Simulation summary

We ran PBEsol on r²SCAN+rVV10 geometries on anatase-phase TiO2 in which 2 In and 1 W replace Ti atoms in a cell of 16 formula units (lowest arrangement found, stress-free, space group C2, the ideal anatase cell's axes a ≤ b) (remark: not checked against measurements) and found that its average tungsten Born charge along a is 6.32 e, its mean W BEC along b is 6.32 e, its Born effective charge along c averaged over all W ions is 7.31 e, its average oxygen Born charge along a is -3.03 e, its mean O BEC along b is -3.03 e and its Born effective charge along c averaged over all O ions is -2.65 e.